Calculated properties

We ran DFT (LDA) on a (010) slab of CsAsH2 [Cm, No. 8] (d_slab = 14.8 Å) and found that its electron affinity (EA) is 2.07 eV.
We ran PET-OMAD-S (machine-learned potential) on Ti4CuGa5 [P4/m, No. 83] and found that its K0 is 114 GPa.
When Hf3ZrV4C6N2 [Pm, No. 6] is calculated with DFT-PBEsol (remark: doubtful: the cells may differ in a second way, such as a distortion that only some of them made, so their differences needn't come from the stated change), the average DOS within approximately ±0.4 eV of the Fermi level is 0.398 states/eV per atom and the ΔH_mix relative to Hf2V2C3N (R-3m) and Zr2V2C3N (R-3m) is -0.438 meV/atom.
We ran r2SCAN-L on a neutral Se interstitial in Pt5SSe9 [P3m1, No. 156] (simulation box of 45 atoms) (remark: doubtful) and found that its average DOS within approximately ±0.4 eV of the Fermi level is 0.222 states/eV per atom.
When a (001) slab of YNiGeSi [Cmcm, No. 63] (d_slab = 6.0 Å) is calculated with DFT-PBEsol, the γ_surf is 1.51 J m-2.
We ran DFT (LDA) on C6NH6Br3 [P2_1/m, No. 11] (remark: doubtful: it includes the strain energy of another functional's geometry) and found that its enthalpy of formation is -0.23 eV/atom.
When a (110) slab of LiTlSe2 [I-42d, No. 122] (d_slab = 8.4 Å) is calculated with DFT-PBEsol, the calculated smallest valence-to-conduction band gap at the same k-point is 1.237 eV.
When TaNbRu4Co2 [P4/mmm] is calculated with HISS, the average DOS within approximately ±0.4 eV of the Fermi level is 0.669 states/eV per atom.
When a neutral missing Co atom (site 1 of 3) in NbMoCo4 [R-3m, No. 166] (simulation box of 36 atoms) is calculated with DFT-r2SCAN, the average DOS within approximately ±0.4 eV of the Fermi level is 1.093 states/eV per atom, the DOS spin polarization near EF is -15.70 %, the total magnetization of the cell is 44.43 μ_B and the largest local spin magnetic moment μ_spin is 1.899 μ_B.
When a (101) slab of VMo4GeSi2 [I4/mcm, No. 140] (d_slab = 10.8 Å) is calculated with DFT-PBEsol, the γ_surf is 2.41 J m-2.
We ran r2SCAN+rVV10 on BiInSb2Te6 [Pm] (remark: doubtful: it includes the strain energy of another functional's geometry) and found that its enthalpy of formation is -0.23 eV/atom.
We ran DFT-r2SCAN on Br-site S (1-fold site) in Rb2TeBr6 [I4/m, No. 87] (1-in-24 replacement) and found that its substitutional energy is 2.15 eV.
We ran DFT-PBEsol on a neutral missing Sr atom in SrInP [P3m1, No. 156] (supercell size: 27 atoms, reference: pure elements) (remark: doubtful) and found that its defect formation energy is 3.24 eV.
We ran DFT-r2SCAN on a neutral N interstitial in Hf4TiCN4 [I4/m, No. 87] (simulation box of 30 atoms) and found that its displacement d_max of the most displaced host atom is 0.588 Å.
We ran SevenNet-0 (machine-learned potential) on LaYGa2O6 [R32, No. 155] and found that its enthalpy of formation is -2.68 eV/atom.
When a neutral missing Cl atom in Rb2MnHgCl6 [R-3, No. 148] (supercell size: 30 atoms, reference: pure elements) is calculated with DFT (LDA) (remark: not the ground state; doubtful: it includes the strain energy of another functional's geometry), the defect formation energy is 1.86 eV.
We ran N12 on C-site Br in rhombohedral Ni3C (1-in-8 replacement) and found that its average DOS within approximately ±0.4 eV of the Fermi level is 0.597 states/eV per atom.
When CoIr3Pt4Si4 [I-42m] is calculated with SOGGA11, the average DOS within approximately ±0.4 eV of the Fermi level is 0.587 states/eV per atom and the ΔH_mix relative to CoPtSi (P4/nmm) and IrPtSi (P4/nmm) is 0.890 meV/atom.
We ran DFT-r2SCAN on Ca-site Sn in Ca2CuO3 [Immm, No. 71] (1-in-10 replacement) and found that its substitutional energy is 5.07 eV.
When PbSn2ZnSe3S [P1, No. 1] is calculated with DFT-PBEsol, the ΔH_mix relative to PbSn2ZnS4 (Cm) and PbSn2ZnSe4 (Cm) is 10.29 meV/atom.
When Se-site Te in a sheet of Mg2SeI2 (1-in-9 replacement) is calculated with r2SCAN+D3(BJ)-ATM, the electron affinity (EA) is 3.25 eV.
We ran PET-OMAD-S (machine-learned potential) on a (001) slab of ZrBi [P4/nmm, No. 129] (d_slab = 12.6 Å) and found that its γ_surf is 0.29 J m-2.
We ran r2SCAN+D3(BJ) on a neutral Sb interstitial in Sb3Se2 [R-3m, No. 166] (simulation box of 35 atoms) and found that its displacement d_max of the most displaced host atom is 0.645 Å.
We ran DFT-r2SCAN on Pd-site Co in L12 TiPd3 (1-in-24 replacement) (remark: doubtful) and found that its average DOS within approximately ±0.4 eV of the Fermi level is 0.302 states/eV per atom.
When a (101) film of Ti5Sb3 (approx. thickness 7 Å, Zr instead of the outermost Ti) is calculated with DFT (LDA), the electron work function is 3.57 eV.
When a (010) slab of FeSeS [P2_1/c, No. 14] (d_slab = 5.5 Å) is calculated with DFT-HSE06 (remark: doubtful: the k-points may have missed a band edge, or a crossing of bands), the calculated bandgap energy is 1.80 eV.
We ran DFT-HSE06 on B-site Al in MnB2TiO6 [R-3, No. 148] (doped with 25% aluminum) and found that its calculated width of the largest electronic gap close to EF is 3.276 eV, its calculated electronic gap between occupied and empty levels is 3.276 eV, its total magnetization of the cell is 10 μ_B and its largest local spin magnetic moment μ_spin is 4.455 μ_B.
When Mn-site Cr in MnFe3Co3 [Fmm2, No. 42] (doped with 25% chromium) is calculated with DFT-PBEsol (remark: doubtful), the a-axis length is 2.772 Å, the cell parameter along the b axis is 3.969 Å, the lattice constant c is 27.68 Å, the mean distance between the dopant and its 8 nearest neighbours is 2.428 Å and the atomic volume change ΔΩ/Ω0 is 0.398 %.
We ran DFT-PBEsol on a (110) slab of Nb5Ir4Pd [P4/mmm, No. 123] (d_slab = 4.0 Å) and found that its calculated bandgap energy is 0.00 eV.
We ran DFT-r2SCAN on a neutral missing Zn atom (site 2 of 3) in 6H-ZnS (simulation box of 36 atoms) (remark: doubtful: the moment doesn't fit the electron count, so bands are partly filled on this k-mesh) and found that its total magnetization of the cell is 1.625 μ_B and its largest local spin magnetic moment μ_spin is 0.219 μ_B.
When YAu2Al2 [I4/mmm, No. 139] is calculated with DFT-r2SCAN, the a-axis length is 4.120 Å, the lattice constant c is 11.57 Å, the calculated density is 9.077 g/cm³, the mean distance to the closest neighbouring atom is 2.696 Å and the shortest interatomic distance is 2.565 Å.
When W substituting for Mo in V5MoFe2 [I4/mmm] (1 in 4) is calculated with HISS, the average DOS within approximately ±0.4 eV of the Fermi level is 0.388 states/eV per atom.